Formula & Symmetry & System & Theory & Result \\
\hline
Ag5Al2 & C2/c, No. 15 & - & r2SCAN & cell length a 12.71 angstrom; b lattice parameter 4.973 angstrom; lattice constant c 7.377 angstrom; crystal density 8.480 g/cm^3; mean nearest-neighbor separation 2.785 angstrom; lattice parameter β (conventional cell) 94.31 deg \\
CrFeH & Pmma, No. 51 & +0.75% biaxial strain in the (100) plane & r2SCAN & cell length a 4.076 angstrom; b lattice parameter 2.600 angstrom; lattice constant c 4.397 angstrom; crystal density 7.759 g/cm^3; mean nearest-neighbor separation 1.812 angstrom; shortest center-to-vertex distance in the Cr coordination polyhedron 1.865 angstrom \\
AuTaS3 & Cmcm, No. 63 & at 16 GPa & r2SCAN & cell length a 3.234 angstrom; b lattice parameter 13.57 angstrom; lattice constant c 7.499 angstrom; crystal density 9.567 g/cm^3; mean nearest-neighbor separation 2.393 angstrom; shortest center-to-vertex distance in the S coordination polyhedron 2.287 angstrom \\
Mo3S4Se2 & Cm, No. 8 & +1.5% biaxial strain in the (001) plane & HSE06+D3 & cell length a 15.88 angstrom; b lattice parameter 3.226 angstrom; lattice constant c 7.256 angstrom; crystal density 5.643 g/cm^3; mean nearest-neighbor separation 2.405 angstrom; shortest center-to-vertex distance in the Mo coordination polyhedron 2.369 angstrom \\